- Ba₃Sn₂O₇ [Cmmm], biaxial ε∥ = +1%, (001) plane: DFT (PBEsol) lowest zone-center optical phonon frequency (negative if imaginary) 26.81 1/cm, mean clamped-ion dielectric constant 4.528, directionally averaged long-wavelength refractive index 2.128
- In2GaTeSe2 [P3m1], +1.6% uniaxial strain along [11-20]: r²SCAN+D3(BJ) atomic volume 30 Å3/atom
- LaGaSiN [P4/nmm]: optB88-vdW mean density of states in a window of roughly ±0.2 eV centred on EF 0.410 states/eV per atom
- CaCdGa₃ [I-4m2]: DFT (PBEsol) stiffness matrix element C33 130.7 GPa, stiffness matrix element C44 35.22 GPa, isotropic Poisson ratio (VRH) 0.262, longitudinal sound velocity vl (polycrystalline) 4.159 km/s, vt (polycrystal) 2.362 km/s, elastic-constant Debye temperature TD 285.8 K
- Cu₂SnGeTe₄ [I-42m]: DFT (PBEsol) ΔEf 0.0 eV per atom
- gallium antimonide [R-3m]: PET-OMat-S (machine-learned potential) average κL at 300 K 13.50 W m⁻¹ K⁻¹, 300 K lattice thermal conductivity (LTC) transverse to the c axis 13.88 W m⁻¹ K⁻¹, lattice thermal conductivity parallel to c (300 K) 12.75 W m⁻¹ K⁻¹, isotopically pure lattice thermal conductivity κ_pure at 300 K, averaged over x, y and z 13.65 W m⁻¹ K⁻¹ [observed: GaSb (zincblende, F-43m): thermal conductivity = 0.32 W/(cm K) (single crystal, 300 K), thermal conductivity = 0.35 W/(cm K) (300 K)]
- ZrSn₆ [Fm-3m], using the ZrIn₆ cell parameters: r2SCAN meta-GGA mean nearest-neighbour (NN) spacing 3.149 Å, average Sn-site bond length (10 nearest neighbors) 3.149 Å
- MgCd₂Te₃ [Pm]: HSE06 hybrid DFT mass per unit volume 5.023 g cm⁻³, mean nearest-neighbour (NN) spacing 2.817 Å, a 7.991 Å, lattice parameter b 4.621 Å, length of lattice vector c 11.63 Å, conventional unit-cell parameter β 103.3 °
- Ca₂AuP [Fm-3m]: SOGGA11 ΔEf -0.9 eV per atom
- Pb₂HgZnS₄ [P3m1], using the Cd₂HgZnS₄ cell parameters: HSE06 hybrid DFT calculated energy gap 0.9 eV
- ZrV₂C [P6₃/mmc]: HSE06 hybrid DFT atomic volume 14 Å3/atom
- Al₅P₂As₂Sb [Imm2]: DFT (PBEsol) (remark: doubtful) harmonic average of the effective mass of holes over crystal directions 0.394 m_0